TaNb₂Al₂ [P4/mbm] by DFT (r2SCAN) (remark: metallic, and in good metals electrons carry most of the heat) => B/G ratio 1.53, longitudinal sound velocity v_L 6.28 km/s, speed of sound (transverse waves) 3.71 km/s, Debye-averaged speed of sound 4.11 km/s, Debye characteristic temperature 477 K, minimum phonon thermal conductivity 1.2 W m⁻¹ K⁻¹
Mg₆InSn₂ [Immm] by DFT (r2SCAN) => reflection dip wavelength λ_dip 720 nm, reflectance at the dip 71 %
Pd₈Zn₂S [Immm] by DFT (r2SCAN) => magnitude of e²qQ/h at the S site 3.33 MHz, max. NQR freq. (S) 1.71 MHz
K2TlRhBr6 [R-3] by r2SCAN+rVV10 shifted to the HSE06 gap => calculated optical absorption onset relative to E_g 0.00 eV, photon energy at which the direct absorption coefficient reaches 10 μm⁻¹ 2.39 eV, α at 589 nm (direct transitions only) 0.00 per μm, limiting efficiency of a 0.5-micrometre-thick solar cell based on the direct absorption spectrum 15.9 %
LaFe₂SiN [Cmcm] by DFT (r2SCAN) => average Bader charge of La 1.68 e, average Bader charge of Fe 0.36 e, average Bader charge of Si -0.80 e, average Bader charge of N -1.59 e
Na₂PaNp₂Se₆ [C2/m] by hybrid DFT (HSE06) => calculated direct gap E_g^dir 2.05 eV
Sc₅Cu₄Ga [P4/mmm] by DFT (r2SCAN) => mean atoms-in-molecules (AIM) basin volume for Sc 11.7 Å^3, mean atoms-in-molecules (AIM) basin volume for Cu 22.4 Å^3, mean atoms-in-molecules (AIM) basin volume for Ga 25.0 Å^3
Sr3ReO6 [P21/c] by DFT (r2SCAN) => principal EFG component V_zz at the Re site 19.3 ×10²¹ V/m², quadrupole asymmetry parameter for rhenium 0.65, magnitude of e²qQ/h at the Re site 904 MHz, max. NQR freq. (Re) 254 MHz
Ca₇Sb₃O₂ [I4/mmm] by DFT (r2SCAN) => average volume per atom 24 A^3/atom
Cu₅ZnGa₂ [I4/mmm] by DFT (r2SCAN) => interband part of Im ε(ω) at a photon energy of 0.5 eV 35, interband part of Im ε(ω) at a photon energy of 0.75 eV 23, interband part of Im ε(ω) at a photon energy of 1 eV 8.3, interband part of Im ε(ω) at a photon energy of 1.25 eV 7.1, interband part of Im ε(ω) at a photon energy of 1.5 eV 13, interband part of Im ε(ω) at a photon energy of 2 eV 15
Sr₄AlSi₃ [Pmm2] by DFT (r2SCAN) => L* value 70, CIE 1976 a* coordinate -3, CIELAB b* (+ yellow, − blue) 1, CIELAB chroma 3
La₂RhIr₃As₄ [P4̄m2] by DFT (r2SCAN) => lanthanum 5d density of states at the Fermi energy per eV per lanthanum atom 0.56, lanthanum 4f density of states at the Fermi energy per eV per lanthanum atom 0.11, rhodium 4d density of states at the Fermi energy per eV per rhodium atom 0.75, iridium 5d density of states at the Fermi energy per eV per iridium atom 0.50, arsenic 4s density of states at the Fermi energy per eV per arsenic atom 0.039, arsenic 4p density of states at the Fermi energy per eV per arsenic atom 0.29
Th₂NpN₅ [C2/c], 237Np Mössbauer spectrum by DFT (r2SCAN) => Np Mössbauer isomer shift with respect to NpAl₂ -65 mm/s
Ba₃Ir₄Ge₄ [I4̄3m] by DFT (r2SCAN) => volume-normalised absorption cross-section of a small spherical particle in water over 400–700 nm 14 μm²/μm³, volume-normalised absorption cross-section of a small spherical particle in water over 700–1350 nm 6.6 μm²/μm³
Cs₃Y₂Br₉ [R3̄c] by r2SCAN+rVV10 shifted to the HSE06 gap => photon energy at which the direct absorption coefficient reaches 1 μm⁻¹ 5.31 eV, calculated optical absorption onset relative to E_g 0.22 eV, photon energy at which the direct absorption coefficient reaches 10 μm⁻¹ 5.37 eV, α at 589 nm (direct transitions only) 0.00 per μm, limiting efficiency of a 0.5-micrometre-thick solar cell based on the direct absorption spectrum 0.0 %
Cs₃Ba₂NpO₆ [C2/m] by DFT (r2SCAN) => average volume per atom 22 A^3/atom